MgO2 (space group Pa-3), Sc substituting for Mg, 1 in 16 | r2SCAN meta-GGA | a-axis lattice constant: 4.857 Å | average distance from the dopant site to its 6 nearest neighbors: 2.112 Å | ΔV_atom/V_atom: 1.395 %
GaNbZr (space group I4/mmm), (100) face, film thickness 5.7 Å | HSE12s | density of electronic states g(E) within roughly 0.2 eV on either side of the Fermi level: 0.962 states/eV per atom
AlGa7Sb8 (space group Amm2), Ge incorporated on the Ga sublattice (site 3 of 4), 1 in every 14 substituted | r2SCAN meta-GGA | calculated E_gap (HOMO-LUMO): 0.000 eV
Zr6CuBi2 (space group P31m), Sb substituting for Bi, 1 in 6 | r2SCAN meta-GGA | substitution energy: -0.93 eV
Zn4Sc5Mg (space group P4/mmm) | r2SCAN meta-GGA | density of electronic states g(E) within roughly 0.4 eV on either side of the Fermi level: 0.785 states/eV per atom
ZnRb2Ge (space group Cmcm) | HSE03 | calculated bandgap energy: 0.66 eV
AgIrZrSc (space group F-43m) | r2SCAN meta-GGA | E_form: -0.59 eV atom⁻¹
Ni5Co (space group P-6m2) | MEAM (force field) | lowest zone-centre optic mode frequency (negative when imaginary): 76.76 1/cm
TiPt2, (010) film, about 8 Å thick, with Pd for the outermost Pt | DFT (PBEsol) | calculated bandgap energy: 0.00 eV
SnZr2Hf2S10 (space group C2/m), isolated sheet, 1-layer slab | r2SCAN+D3(BJ) | mean nearest-neighbor separation: 2.535 Å | z_max − z_min of the atomic positions: 3.218 Å | a-axis lattice constant: 3.657 Å | lattice constant b: 31.77 Å
Ir4CaSi2 (space group P42/mnm), (001) face, film thickness 9.6 Å | r2SCAN meta-GGA | surface energy: 2.26 J m-2
TiLi2Cs2O4 (space group P-1), neutral O vacancy (site 2 of 4), supercell of 36 atoms | r2SCAN meta-GGA | mean outward relaxation of the nearest neighbours around the defect: 0.171 Å | largest displacement of a host atom: 0.172 Å
CuAgBaSb2 (space group P4/nmm) | HSE06 hybrid DFT (remark: doubtful: it includes the strain energy of another functional's geometry) | E_form: -0.60 eV atom⁻¹
Zr4InGeN2 (space group P-6m2), (11-20) surface, 6.5 Å film | r2SCAN meta-GGA | mean nearest-neighbor separation: 2.332 Å | vertical distance between the film's topmost and bottommost nuclei: 5.303 Å | min. internuclear distance: 2.071 Å
GaIn7P7As (space group Pm), neutral In vacancy (site 5 of 7), pure-element reservoirs, 32-atom supercell | DFT (PBEsol) (remark: doubtful) | E_form: 3.80 eV
Fe5VS8 (space group Pm) | PET-OMat-S (machine-learned potential) | E_form: -0.45 eV atom⁻¹
MoNaF6 (space group Fm-3m), (001) face, film thickness 4.2 Å | r2SCAN meta-GGA | electron affinity: 5.33 eV
Ga4Mg2Ca3 (space group C2/m) | DFT (PBEsol) | lowest zone-centre optic mode frequency (negative when imaginary): 45.35 1/cm
L12 CrPt3 (space group Pm-3m), Mg substituting for Cr, 1 in 8 | N12 | density of electronic states g(E) within roughly 0.4 eV on either side of the Fermi level: 1.140 states/eV per atom | spin polarization near E_F: 53.16 % | net magnetic moment of the simulation cell (spin only): 17.8 Bohr magnetons | highest spin moment of any atom: 2.575 Bohr magnetons
Al4AgCu3O8 (space group R-3m) | MACE-MPA-0 (machine-learned potential) | bulk modulus B: 164 GPa
RuNiBaGe2 (space group I-4m2), (100) face, film thickness 6.1 Å | HSE03 | density of electronic states g(E) within roughly 0.2 eV on either side of the Fermi level: 0.325 states/eV per atom
InAu2Cu2Sb (space group Imm2) | r2SCAN meta-GGA | average volume per atom: 18.0 Å^3/atom
Y2PtGa8 (space group P4/mmm), neutral Ga vacancy (site 3 of 3), 33-atom cell | r2SCAN meta-GGA | density of electronic states g(E) within roughly 0.4 eV on either side of the Fermi level: 0.321 states/eV per atom
TaLi7O6 (space group R3), Ir incorporated on the Ta sublattice, 1 in every 4 substituted | WC | net magnetic moment of the simulation cell (spin only): 2 Bohr magnetons | highest spin moment of any atom: 0.831 Bohr magnetons